Q: What does r2SCAN meta-GGA give for Fe$_{3}$Al (space group No. 194)?
A: The minimum site-exchange energy of two unlike atoms is 1.02 eV.